## tetragonal CuGa$_8$Sc$_2$ (112) surface (space group P4/mmm)
r²SCAN results
surface energy: 0.87 J/m2

## tetragonal Al$_2$CS (110) surface (space group I$\bar{4}$2d)
r²SCAN results
surface energy: 1.63 J/m2

## monoclinic Al$_3$CGeN$_3$ (010) surface (space group Pm)
r²SCAN results
surface energy: 2.57 J/m2

## β-Ta (space group P42/mnm), (301) surface
r²SCAN results
surface energy: 2.85 J/m2
measured: Ta (bcc, Im-3m): mean surface energy = 2.9 J/m² (best value, extrapolated to 0 K)

## tetragonal GaSiTa$_4$ (112) surface (space group P4/mcc)
r²SCAN results
surface energy: 2.55 J/m2

## hexagonal Mo$_3$RaTe$_3$ (10$\bar{1}$0) surface (space group P6$_3$/m)
r2SCAN+rVV10 results
surface energy: 0.48 J/m2

## Na23Ba6Ag (space group Fm-3m), (100) surface
r²SCAN results
surface energy: 0.26 J/m2

## Ga (space group Cmce), (100) surface
r²SCAN results
surface energy: 0.60 J/m2
measured: Ga (Cmce): mean surface energy = 0.767 J/m² (283 to 293 K)

## tetragonal Ni$_2$Si$_2$Th (103) surface (space group P4/nmm), spin-paired calculation
r²SCAN results
surface energy: 1.79 J/m2

## Fe3C-type Pt$_3$Si (011) surface
r²SCAN results
surface energy: 1.51 J/m2

## hexagonal Laves phase Ru$_2$Sc (0001) surface
r2SCAN+rVV10 results
surface energy: 2.64 J/m2

## trigonal AlHSnSr (11$\bar{2}$0) surface (space group P3m1)
r2SCAN+rVV10 results
surface energy: 0.95 J/m2

## tetragonal BeTe$_4$Zn$_3$ (001) surface (space group I$\bar{4}$2m)
r2SCAN+rVV10 results
surface energy: 0.65 J/m2

## Ca3Ir4Ge4 (space group I-43m), (110) surface
r²SCAN results
surface energy: 1.32 J/m2

## pyrochlore Mn$_2$O$_7$Y$_2$ (111) surface
r2SCAN+U+rVV10 results
remark: may be polar
surface energy: 1.68 J/m2

## monoclinic Ge$_2$MnSe$_4$ (102) surface (space group P2$_1$/m)
r2SCAN+rVV10 results
remark: perhaps lowered by a distortion
surface energy: 0.27 J/m2

## CrB-type AlHf (001) surface (space group Cmcm)
GGA-PBEsol results
surface energy: 1.93 J/m2

## tetragonal Hf$_2$Si$_2$Ti (310) surface (space group P4/mbm)
GGA-PBEsol results
surface energy: 2.37 J/m2

## orthorhombic B$_4$Mn$_3$W$_3$ (102) surface (space group Amm2)
r²SCAN results
surface energy: 3.15 J/m2

## Ga2Te5 (space group I4/m), (110) surface
r2SCAN+rVV10 results
surface energy: 0.33 J/m2

## hexagonal Pt$_2$Te (10$\bar{1}$2) surface (space group P6$_3$/mmc)
r²SCAN results
surface energy: 0.64 J/m2

## monoclinic CI$_3$Th$_2$ (100) surface (space group C2/m)
r2SCAN+D4 results
surface energy: 0.16 J/m2

## calcium-ferrite-type CaGa$_2$O$_4$ (001) surface
r2SCAN+rVV10 results
surface energy: 1.58 J/m2

## orthorhombic AlCeRu (210) surface (space group Pnma)
r²SCAN results
remark: perhaps lowered by a distortion
surface energy: 1.20 J/m2